Calculated properties

Crystal & System & Method & Mean Bader charge on Y atoms [e] & Mean Bader charge on Hf atoms [e] & Mean Bader charge on P atoms [e] & Mean Bader charge on O atoms [e] \\
\hline
polar orthorhombic (Pca21) HfO$_2$ with Y on 6.25% of the cation sites and P on 6.25% of the cation sites & stress-free, one quasi-random Hf28Y2P2O64 cell & r2SCAN+rVV10 & 2.26 & 2.73 & 3.85 & -1.38 \\